Relaxed structures from a DFT study of Al on Si's site near the interface of Si3N4 on the polar faces of Al0.25Ga0.75N

They can include metastable forms and reference structures, such as a clean host or a free molecule. Learned potentials proposed many of the starting structures, and made any amorphous part.

A periodic cell (Al41Ga110H42N292Si99, net moment 1 μB), relaxed in HSE06:
584
Lattice="11.0371 11.4701 0 -11.9201 11.4701 0 -0.3003 -0.2072 23.7841" pbc="T T T"
H -4.19 10.316 0.019
H 7.28 10.32 0.026
N 0.039 6.633 0.532
N -1.723 12.673 0.473
N 9.758 12.675 0.475
N -0.402 18.104 0.536
N -2.305 4.412 0.679
N -2.747 15.881 0.678
N 0.751 3.525 0.835
N 2.122 8.902 0.843
N -0.917 9.682 0.824
N -7.173 11.079 0.769
N 4.301 11.081 0.776
N -4.929 13.452 0.8
N 6.55 13.453 0.802
N -8.088 14.188 0.83
N 3.389 14.189 0.834
N 0.308 14.995 0.837
N -5.831 16.499 0.763
N 5.648 16.5 0.765
N 1.682 20.373 0.845
N -1.357 21.154 0.827
N -3.174 7.374 0.918
N -6.235 8.044 0.914
N 5.243 8.044 0.914
N -3.616 18.845 0.921
N 3.099 5.808 0.961
N -4.009 10.422 1.005
N 7.469 10.424 1.01
N -10.284 11.889 0.957
N 1.193 11.888 0.956
N 2.658 17.28 0.964
Ga -3.177 13.97 1.242
Ga 8.302 13.971 1.243
Ga -1.339 7.859 1.331
Al -2.228 10.97 1.315
Al 9.251 10.972 1.317
Ga -1.781 19.331 1.333
Al 0.406 1.681 1.356
Ga -0.526 4.874 1.393
Ga -3.645 5.575 1.442
Ga 1.787 7.052 1.371
Al 0.837 10.191 1.42
Ga -5.382 11.746 1.421
Ga 6.094 11.748 1.424
Ga -8.557 12.366 1.433
Ga 2.919 12.367 1.435
Al -0.037 13.15 1.354
Ga -6.233 14.664 1.394
Ga 5.245 14.664 1.396
Ga -0.969 16.345 1.393
Ga -4.087 17.046 1.44
Ga 1.346 18.524 1.374
Al 0.397 21.663 1.422
Ga 2.579 4.096 1.455
Al 4.763 6.27 1.451
Ga -4.491 8.633 1.544
Ga 6.986 8.633 1.544
Ga -7.578 9.332 1.493
Ga 3.899 9.331 1.494
Ga 2.136 15.568 1.457
Al 4.322 17.741 1.454
N -2.252 10.937 3.232
N 9.227 10.939 3.234
N -3.129 13.986 3.25
N 0.358 1.757 3.272
N -2.687 2.517 3.252
N -0.515 4.847 3.306
N -1.377 7.84 3.291
N 0.859 10.075 3.327
N -0.085 13.226 3.269
N -0.957 16.318 3.306
N -1.818 19.313 3.293
N 0.42 21.547 3.329
N 2.574 4.054 3.402
N -3.653 5.548 3.365
N -6.651 6.33 3.374
N 4.825 6.329 3.371
N 1.731 7.112 3.368
N -7.581 9.322 3.419
N 3.896 9.322 3.418
N -5.394 11.675 3.369
N 6.084 11.677 3.371
N -8.426 12.426 3.381
N 3.05 12.426 3.381
N -6.26 14.792 3.353
N 5.22 14.793 3.355
N 2.133 15.525 3.403
N -4.095 17.018 3.364
N 1.291 18.585 3.37
N -4.53 8.613 3.451
N 6.947 8.614 3.452
Ga -2.276 4.287 3.949
Al 3.04 5.829 3.915
Ga -0.933 9.646 3.928
Ga -10.233 11.918 3.914
Ga 1.244 11.916 3.912
Ga -1.823 12.711 3.936
Ga 9.656 12.714 3.939
Ga -4.923 13.483 3.922
Ga 6.556 13.485 3.925
Ga -2.718 15.757 3.946
Al 2.601 17.3 3.915
Ga -1.374 21.119 3.929
Ga 0.803 3.521 3.963
Ga -0.034 6.607 3.99
Ga -3.148 7.341 3.976
Al -6.263 8.079 4.013
Al 5.214 8.079 4.01
Al 2.137 8.853 3.994
Ga -4.026 10.435 3.967
Ga 7.453 10.437 3.966
Ga -7.134 11.144 4.033
Ga 4.343 11.144 4.031
Ga -8.018 14.226 3.986
Ga 3.462 14.225 3.985
Ga 0.362 14.99 3.959
Al -5.832 16.526 3.97
Al 5.647 16.526 3.973
Ga -0.475 18.079 3.989
Ga -3.59 18.812 3.974
Al 1.698 20.325 3.995
N 2.997 5.84 5.843
N 2.56 17.311 5.843
N -1.381 1.226 5.892
N 0.775 3.542 5.918
N -2.226 4.298 5.899
N -0.032 6.555 5.94
N -3.144 7.357 5.912
N -6.286 8.128 5.892
N 5.19 8.127 5.888
N 2.162 8.848 5.894
N -9.313 8.852 5.896
N -0.945 9.647 5.878
N -4.057 10.453 5.919
N 7.423 10.455 5.917
N -10.226 11.929 5.889
N 1.253 11.927 5.885
N -1.823 12.693 5.888
N -4.933 13.425 5.895
N 6.547 13.428 5.897
N -8.026 14.219 5.927
N 3.455 14.218 5.926
N 0.335 15.01 5.912
N -2.668 15.767 5.896
N -5.813 16.51 5.855
N 5.667 16.511 5.858
N -0.471 18.027 5.939
N -3.585 18.829 5.91
N -1.384 21.12 5.88
N -7.11 11.128 5.984
N 4.367 11.128 5.98
Ga -2.717 2.496 6.511
Ga 2.569 4.05 6.52
Al -0.496 4.799 6.522
Ga -3.605 5.555 6.496
Ga -6.703 6.318 6.512
Ga 4.771 6.317 6.507
Al 1.721 7.09 6.487
Ga -1.366 7.87 6.532
Ga -4.502 8.642 6.503
Ga 6.973 8.644 6.495
Al -7.583 9.363 6.521
Al 3.891 9.363 6.516
Ga -10.646 10.145 6.544
Ga 0.83 10.143 6.542
Ga -2.268 10.912 6.539
Ga 9.211 10.915 6.538
Al -5.372 11.681 6.528
Al 6.104 11.683 6.525
Ga -0.056 13.203 6.548
Ga -3.159 13.963 6.503
Ga -6.252 14.726 6.527
Ga 5.227 14.727 6.53
Ga 2.13 15.519 6.514
Al -0.935 16.267 6.511
Ga -4.047 17.026 6.49
Al 1.285 18.562 6.483
Ga -1.806 19.342 6.528
Ga 0.385 1.736 6.555
Ga -8.467 12.433 6.561
Ga 3.011 12.432 6.558
N -0.487 4.784 8.418
N -3.651 5.548 8.432
N 1.725 7.089 8.378
N -4.533 8.622 8.447
N 6.939 8.627 8.436
N -7.555 9.326 8.412
N 3.915 9.327 8.403
N -5.383 11.683 8.433
N 6.091 11.686 8.428
N -3.163 13.963 8.444
N -0.921 16.252 8.404
N -4.091 17.02 8.427
N 1.293 18.562 8.373
N 0.417 1.697 8.526
N -2.722 2.497 8.453
N 2.612 4.005 8.481
N -6.649 6.311 8.472
N 4.825 6.31 8.463
N -1.374 7.904 8.473
N -10.632 10.186 8.52
N 0.842 10.185 8.513
N -2.269 10.908 8.49
N 9.212 10.911 8.491
N -8.497 12.468 8.524
N 2.979 12.467 8.52
N -0.025 13.164 8.517
N -6.289 14.749 8.485
N 5.19 14.751 8.488
N 2.174 15.473 8.474
N -1.812 19.376 8.472
Ga -2.28 4.305 9.028
Al -5.371 5.028 9.05
Ga -0.039 6.597 9.024
Ga -3.165 7.354 9.015
Al -6.255 8.085 9.027
Al 5.214 8.086 9.014
Ga -2.714 15.771 9.006
Al -5.816 16.499 9.039
Ga -0.47 18.062 9.002
Ga -3.615 18.834 8.999
Ga -1.391 1.233 9.106
Ga 0.845 3.512 9.13
Ga 3.023 5.812 9.09
Ga -9.322 8.852 9.105
Ga 2.149 8.853 9.104
Ga -4.052 10.404 9.082
Ga 7.422 10.409 9.075
Ga -7.167 11.131 9.061
Ga 4.308 11.129 9.059
Ga -1.831 12.698 9.099
Ga -4.939 13.466 9.086
Ga 6.538 13.464 9.09
Al -8.022 14.226 9.1
Al 3.458 14.222 9.099
Ga 0.409 14.975 9.116
Ga 2.585 17.278 9.084
Ga -0.921 9.687 9.186
Al -10.202 11.92 9.164
Al 1.274 11.916 9.159
Ga -1.361 21.162 9.181
N -5.35 4.994 10.945
N -0.02 6.632 10.948
N -3.138 7.373 10.923
N -6.267 8.079 10.915
N 5.191 8.079 10.893
N -2.706 15.768 10.926
N -5.791 16.467 10.932
N -0.44 18.095 10.926
N -3.587 18.862 10.908
N -1.41 1.288 11.05
N -2.283 4.305 10.952
N 2.968 5.84 11.039
N -4.051 10.405 11.046
N 7.424 10.416 11.03
N -7.212 11.044 11.002
N 4.259 11.039 10.998
N -1.849 12.754 11.042
N -8.015 14.232 11.001
N 3.463 14.226 10.999
N 2.53 17.301 11.031
N 0.823 3.491 11.128
N -9.298 8.8 11.077
N 2.164 8.801 11.07
N -10.234 11.914 11.088
N 1.239 11.911 11.078
N -4.879 13.448 11.057
N 6.595 13.446 11.06
N 0.39 14.952 11.111
N -0.928 9.745 11.205
N -1.366 21.213 11.218
Ga -0.511 4.857 11.526
Ga -0.935 16.319 11.496
Ga -4.044 17.081 11.526
Ga -1.814 19.345 11.533
Al 0.353 1.703 11.645
Al -2.695 2.572 11.576
Ga -3.617 5.612 11.582
Ga -6.692 6.265 11.557
Ga 4.79 6.274 11.558
Ga -1.383 7.89 11.601
Ga -4.495 8.589 11.563
Ga 6.954 8.606 11.56
Al -7.548 9.262 11.598
Al 3.912 9.256 11.592
Ga -5.454 11.636 11.591
Ga 6.015 11.632 11.591
Al -0.086 13.168 11.636
Al -3.126 14.039 11.564
Ga -6.248 14.698 11.624
Ga 5.227 14.692 11.629
Al 1.666 7.067 11.676
Ga -2.348 11.019 11.748
Ga 9.118 11.024 11.746
Ga -8.444 12.434 11.701
Ga 3.026 12.426 11.701
Al 1.242 18.532 11.668
Ga 2.608 4.058 11.783
Ga 2.169 15.516 11.778
Ga -10.532 10.112 11.863
Ga 0.932 10.111 11.863
H 0.238 1.501 13.223
H -0.2 12.978 13.217
H -8.217 12.587 13.284
H 3.22 12.577 13.281
N -2.539 2.934 13.383
N 6.858 8.409 13.429
N -5.826 11.495 13.424
N 5.638 11.503 13.424
N -2.952 14.396 13.371
N -1.061 16.622 13.439
N -3.757 17.227 13.402
N -1.865 19.148 13.426
N -0.688 5.189 13.453
N -3.406 5.757 13.498
N -6.475 6.101 13.457
N 5.039 6.117 13.458
N 1.376 7.148 13.548
N -1.498 7.804 13.493
N -4.503 8.269 13.45
N 3.997 8.69 13.55
N -7.416 8.693 13.556
N 0.999 18.6 13.553
N 2.957 4.293 13.659
N -6.345 14.615 13.73
N 5.126 14.608 13.736
N 2.502 15.743 13.661
N -9.92 9.812 13.819
N 1.533 9.827 13.816
N -2.899 11.467 13.808
N 8.57 11.459 13.804
H -0.407 15.936 13.845
H -0.022 4.527 13.877
Si -2.33 4.553 13.929
H -7.2 9.626 13.941
H 4.207 9.627 13.93
H -5.372 14.86 13.944
H 6.096 14.866 13.947
Si -2.72 16.014 13.898
Si -3.09 7.401 14.008
Si -5.991 7.609 14.043
Si 5.453 7.665 14.035
Al -3.602 18.954 14.042
Si -0.227 6.831 14.114
Si -0.575 18.226 14.139
Si -7.363 16.14 14.215
Si 4.103 16.12 14.217
H 0.461 2.648 14.308
Si 2.351 8.348 14.318
H 0.022 14.093 14.334
Si 1.959 19.816 14.32
H -2.163 10.973 14.363
H 9.306 10.971 14.361
Si -4.524 11.194 14.487
Si 6.938 11.165 14.479
Si -6.307 12.827 14.455
Si 5.18 12.827 14.467
Si -3.07 13.187 14.562
Si 8.397 13.182 14.565
N 0.562 3.39 15.009
N 0.12 14.841 15.03
Si 2.18 3.914 15.125
Si -10.57 10.603 15.119
Si 0.881 10.607 15.115
N 6.824 12.85 15.15
N -4.652 12.863 15.144
Si 1.736 15.371 15.133
N -10.389 12.277 15.377
N 1.082 12.276 15.389
N -0.819 10.664 15.541
N -1.234 22.111 15.544
N -2.273 4.308 15.596
N -2.701 15.804 15.571
N -3.019 7.853 15.714
N -8.547 14.22 15.705
N 2.928 14.216 15.715
N -1.372 1.832 15.758
N -5.791 7.656 15.754
N 5.688 7.679 15.754
N -4.892 10.183 15.787
N 6.572 10.203 15.814
N -7.257 11.949 15.77
N 4.218 11.958 15.778
N -1.826 13.313 15.775
N -3.424 19.445 15.793
N -0.394 6.786 15.867
N -7.219 16.316 15.948
N 4.252 16.311 15.95
N -0.819 18.259 15.876
Si -0.858 3.454 16.023
N -8.668 8.05 16.012
N 2.799 8.054 16.009
Si -1.305 14.932 16.031
Si -0.094 0.805 16.135
Si -0.541 12.287 16.147
Si -8.893 12.659 16.143
Si 2.582 12.655 16.148
H -2.435 5.1 16.202
H -2.859 16.608 16.162
N 1.945 5.259 16.255
Si -4.446 8.594 16.29
Si 7.035 8.62 16.32
N 1.497 16.723 16.258
Si -1.678 7.583 16.75
Si 4.37 7.947 16.747
Si -7.103 7.933 16.751
N -10.174 10.04 16.757
N 1.269 10.021 16.75
Si -6.208 10.873 16.778
Si 5.262 10.883 16.792
Si -7.387 14.825 16.84
Si 4.089 14.822 16.848
Si -2.105 19.084 16.773
H -5.507 13.534 16.925
H 5.972 13.537 16.941
Si 0.487 5.752 17.006
Si 0.047 17.218 17.024
Si 3.439 5.408 17.058
Si 2.992 16.871 17.059
Si -0.378 10.205 17.157
Si -0.786 21.678 17.17
Si 2.5 9.168 17.447
N -7.23 9.58 17.383
N 4.226 9.593 17.382
N -0.413 4.214 17.466
Si -8.961 9.167 17.457
N -0.863 15.688 17.474
N -6.232 13.84 17.578
N 5.245 13.843 17.591
H -4.672 6.057 17.7
H -5.099 17.542 17.696
N -1.19 8.918 17.791
N -9.328 12.84 17.787
N 2.147 12.833 17.794
N -1.567 20.388 17.829
N -0.138 0.324 17.864
N -2.08 6.432 17.944
N -0.59 11.792 17.869
N 4.051 6.718 17.954
N -4.4 8.776 18.006
N 7.045 8.79 18.034
N -5.078 11.6 18.032
N -2.505 17.915 17.955
N 3.608 18.179 17.956
N 3.497 4.018 18.06
N 6.398 11.608 18.053
N 3.05 15.485 18.066
H -9.882 12.102 18.193
H 1.585 12.1 18.196
N 0.599 6.752 18.438
H -3.181 13.622 18.535
H 8.294 13.617 18.54
N 0.17 18.211 18.454
Si -3.55 5.998 18.653
Si -4.114 10.369 18.731
Si -3.982 17.484 18.653
Si 7.358 10.374 18.752
Si -9.245 14.213 18.796
Si 2.232 14.207 18.801
Si -1.419 3.896 18.904
Si -1.865 15.371 18.915
N -1.83 2.215 18.977
Si -6.018 12.763 19.009
Si 5.456 12.762 19.024
N -2.275 13.688 18.988
N -3.125 4.435 19.204
Si -0.913 6.518 19.228
N -9.371 8.853 19.192
N 2.102 8.852 19.188
N -3.566 15.916 19.201
Si -1.347 17.993 19.243
Si -1.115 0.691 19.278
Si -1.561 12.163 19.283
N -2.506 10.679 19.357
N 8.978 10.679 19.361
Si -1.375 9.303 19.491
Si -1.802 20.779 19.511
Si -4.979 8.132 19.569
Si 6.494 8.138 19.586
Si 4.269 6.293 19.674
Si 3.832 17.755 19.677
N 1.304 3.039 19.826
Si 1.598 7.272 19.786
N -6.939 11.415 19.812
N 4.535 11.412 19.823
N 0.862 14.508 19.831
Si 1.166 18.74 19.797
N -0.548 4.983 19.931
N -0.988 16.453 19.942
N -8.102 13.774 19.977
N 3.377 13.769 19.981
N -6.5 16.389 20.031
N 4.981 16.383 20.034
N 2.559 5.869 20.125
N -3.983 6.868 20.102
N -6.585 7.933 20.122
N 4.888 7.935 20.136
N 2.126 17.337 20.137
N -4.422 18.344 20.108
N -1.584 7.778 20.171
N -4.841 9.76 20.17
N 6.637 9.765 20.194
N -5.523 13.968 20.223
N 5.955 13.964 20.237
N -2.02 19.254 20.188
Si -4.376 4.063 20.3
Si -4.818 15.541 20.294
N -0.031 9.896 20.443
Si -9.758 10.072 20.433
Si 1.715 10.069 20.428
N -9.779 11.798 20.358
N 1.694 11.796 20.363
Si 1.125 4.666 20.468
Si 0.685 16.134 20.474
N -0.463 21.368 20.472
Si -7.026 14.849 20.612
Si 4.452 14.845 20.618
Si -6.693 9.749 20.653
Si 4.781 9.75 20.665
Si -8.147 12.213 20.653
Si 3.326 12.208 20.661
Si 1.13 1.608 20.905
Si 0.685 13.076 20.909
N -0.489 0.945 21
H -0.388 10.708 20.957
N -0.933 12.411 21.002
H -0.817 22.183 20.985
Si -2.789 7.378 21.32
Si -3.23 18.852 21.329
N 0.692 7.367 21.4
H 0.146 8.226 21.35
N 0.258 18.835 21.408
H -0.283 19.698 21.361
N -8.335 9.896 21.522
N 3.135 9.896 21.527
Si -4.216 10.097 21.768
Si 7.259 10.097 21.786
N -4.134 4.332 22.038
N -3.546 11.751 22.021
N 7.933 11.751 22.029
N -4.575 15.801 22.034
N 0.771 4.832 22.182
N -1.936 6.033 22.214
N -3.28 8.747 22.176
N 8.197 8.746 22.191
N 0.332 16.302 22.188
N -2.377 17.503 22.219
N -5.945 10.156 22.255
N 5.526 10.154 22.271
H -4.352 12.298 22.339
H 7.128 12.303 22.343
N -7.852 12.417 22.331
N 3.621 12.417 22.338
N -7.414 15.12 22.268
N 4.062 15.12 22.272
Si -1.667 1.26 22.379
N 1.667 2.302 22.395
N -1.372 3.039 22.385
H -6.02 6.145 22.397
H 5.464 6.146 22.396
Si -2.11 12.729 22.379
N 1.223 13.771 22.398
N -1.814 14.508 22.385
Si -0.17 6.242 22.492
Si -0.61 17.711 22.497
Si -2.523 4.409 22.69
Si -2.965 15.879 22.689
Si -7.425 10.835 22.804
Si 4.046 10.834 22.812
Si -6.159 16.226 22.792
Si 5.318 16.225 22.795
Si 0.367 3.353 22.895
Si -8.499 13.888 22.894
Si 2.976 13.888 22.898
Si -0.076 14.822 22.898
H 1.892 8.683 23.607
H -1.265 9.457 23.586
H 1.45 20.154 23.609
H -1.706 20.929 23.589
H -3.528 7.33 23.693
H -6.505 7.888 23.679
H 4.973 7.89 23.679
H -3.969 18.805 23.696
